First-principles data

Crystal, Space group, Method, Result
Nb₃Al₅, P4/mmm, PBEsol, average volume per atom 16.1 A^3/atom
MoSi₂C₃, P3m1, PBEsol, lowest q = 0 optical phonon frequency ν_opt (minus sign if imaginary) 119.5 1/cm